1. manganese tin oxide (MnSnO4) in P2_1/c, (011) surface plane: r2SCAN+rVV10 semilocal ionisation energy 7.74 eV, semilocal electron affinity 6.21 eV
2. (001)-oriented F2Ge3Se5 surface in P2_1: r2SCAN+rVV10 (remark: the crystal distorts in a learned potential) semilocal ionisation energy 7.67 eV, semilocal electron affinity 5.91 eV
3. potassium lithium copper telluride (K2LiCuTe2) in P-4m2, (100) surface plane, atoms: as cut: r2SCAN+rVV10 (remark: from the mean of two faces 0.7 eV apart) semilocal ionisation energy 3.86 eV, semilocal electron affinity 2.18 eV
4. strontium tin fluoride (SrSnF6) in P4_2/m, (102) surface plane, against: CdTe: r2SCAN+rVV10 semilocal ionisation energy 9.91 eV, semilocal electron affinity 3.98 eV
5. GaNHF in P-3m1, (0001) surface: r2SCAN+rVV10 semilocal ionisation energy 11.52 eV, semilocal electron affinity 8.57 eV
6. (011)-oriented O17Se2U2V2 surface in P-1: r2SCAN+rVV10 semilocal ionisation energy 8.12 eV, semilocal electron affinity 5.74 eV
7. (0001)-oriented F24Rb14Si4Te3 surface in R3: r2SCAN semilocal ionisation energy 3.41 eV, semilocal electron affinity 0.45 eV
8. mercury zinc fluoride (Hg3ZnF4) in R-3, (0001) surface plane: r2SCAN+rVV10 (remark: a learned potential puts a cut that couldn't be used 0.70 J/m² lower; the crystal distorts in a learned potential) semilocal ionisation energy 7.43 eV, semilocal electron affinity 6.05 eV